DFT results

ordered Sn₀.₂₅Ge₀.₇₅Se (P2₁/m)
functional: rev-vdW-DF2
calculated bandgap energy: 0.48 eV

beta-silicon nitride, (0001) face, 5.8 Å thick
functional: LAK
calculated bandgap energy: 2.92 eV
experimental value: bulk Si3N4 (amorphous): band gap 5.0 eV (298 K)